r²SCAN+rVV10 gives an isolated Ir adatom on Al(111) under 1.5% biaxial compressive strain a shortest distance to an Al atom at the most stable adsorption site of 2.29 Å, an adsorption height at the most stable site, measured from the clean surface's topmost atom of 1.46 Å and an adatom local spin magnetic moment, magnitude, by Hirshfeld analysis at the energetically most favorable site of 0.00 μ_B.